With PBE, we obtain for a two-dimensional (2D) nanosheet of tungsten disulfide (bilayer, parallel stacking, S over S) an ionization energy of 5.35 eV.